DFT results

4H-silicon carbide, Mg-C pair (Mg$_{\mathrm{Si}}$–C$_{\mathrm{i}}$), 4H polytype, charge -1, Cs symmetry, atom: the defect's C, with 1 C, 2 Si and 1 Mg as neighbours; r2SCAN; on-site force constant along the stiffest axis (all other atoms fixed): 83.1 eV/Å²; second-largest eigenvalue of the single-atom Hessian (all other atoms frozen): 13.0 eV/Å²; smallest eigenvalue of the on-site force-constant matrix with all other atoms held fixed: 9.68 eV/Å²